Simulation summary

Pd2SnSb in P-6m2 was studied in r2SCAN meta-GGA, where its nearest-neighbour Pd–Sb distance equals 2.74 Å and its nearest-neighbour Pd–Sn distance equals 2.74 Å. Within r2SCAN meta-GGA, KLiSb2S4 in Cmcm is found to have a nearest-neighbour Li–S distance of 2.33 Å, a nearest-neighbour Sb–S distance of 2.73 Å and a nearest-neighbour K–S distance of 3.14 Å. Within r2SCAN meta-GGA, Y4Ni4Al in C2/m is found to have a nearest-neighbour Ni–Al distance of 2.44 Å, a distance between nearest nickel atoms of 2.45 Å and a nearest-neighbour Y–Ni distance of 2.86 Å. Tl3Ce2NpS6 in C2/m was studied in r2SCAN+rVV10, where its nearest-neighbour Np–S distance equals 2.81 Å, its nearest-neighbour Ce–S distance equals 2.86 Å and its nearest-neighbour Tl–S distance equals 3.23 Å.